Calculated properties

We ran DFT-HSE06 on substitutional Mn on the La site in hexagonal lanthanum oxide (P-3m1, No. 164) (charge 0, spin 2, about C1 symmetry, nucleus: O with 1 Mn at 1.93 Å and 4 La at 2.72 to 2.89 Å, 1.93 Å from the atom with the most spin) and found that its ¹⁷O A-tensor eigenvalue of smallest magnitude is -2.33 MHz, its principal component of A(¹⁷O) with the second-largest magnitude is 5.42 MHz, its ¹⁷O HFC principal value A<sub>ii</sub> (greatest in magnitude) is -5.60 MHz and its core-polarization contribution to the ¹⁷O isotropic hyperfine coupling constant is 0.17 MHz.